compound & space group & system & theory & remark & total arsenic spin population [electrons] & total gallium spin population [electrons] \\
\hline
zinc-blende GaAs & F-43m & Ga on As's site next to Ga on As's site, charge -1, spin 1/2, about C1 symmetry & r2SCAN on HSE06 geometries & sensitive to the k-mesh & 0.45 & 0.55 \\